Calculations on thiospinel Ni$_{2}$CoS$_{4}$ in Fd$\bar{3}$m, #227 with r²SCAN yield a mean Bader atomic volume of nickel of 9.4 Å3, a mean Bader atomic volume of cobalt of 12.2 Å3 and a mean Bader atomic volume of sulfur of 19.1 Å3.

With r2SCAN+rVV10, we obtain for In5GaCl8 in F-43m a mean Bader atomic volume of indium of 33.0 Å3, a mean Bader atomic volume of gallium of 11.0 Å3 and a mean Bader atomic volume of chlorine of 35.4 Å3.

Calculations on BiInS$_{2}$ in R$\bar{3}$m, #166 with r2SCAN+rVV10 yield a mean Bader atomic volume of bismuth of 34.3 Å3, a mean Bader atomic volume of indium of 14.5 Å3 and a mean Bader atomic volume of sulfur of 26.3 Å3.

With r²SCAN, we obtain for Ca$_{2}$LaPd$_{2}$ in P2$_{1}$/m, #11 a mean Bader atomic volume of calcium of 17.2 Å3, a mean Bader atomic volume of lanthanum of 29.0 Å3 and a mean Bader atomic volume of palladium of 39.3 Å3.